crystal & space group & method & remark & result \\
\hline
rhombohedral Ag3VSe3S & R3m, No. 160 & r2SCAN+rVV10 and r2SCAN & signs depend on the cell's orientation & piezoelectric strain coefficient (d15) 11.2 pC/N; piezoelectric strain coefficient (d22) 8.4 pC/N; piezoelectric strain coefficient (d31) 6.2 pC/N; piezoelectric strain coefficient (d33) -10.7 pC/N \\
monoclinic Ge2OF4 & Cc, No. 9 & r2SCAN and r2SCAN+rVV10 & - & static dielectric constant 6.2 \\
rhombohedral MnCr2TiO6 & R3, No. 146 & r2SCAN+U and HSE06 & - & elastic constant (C15) 2.5 GPa \\
Mg3P2 & Ia-3 & r2SCAN meta-GGA & - & rms displacement along one axis at 0 K (Mg) 0.059 Å; rms displacement along one axis at 0 K (P) 0.051 Å \\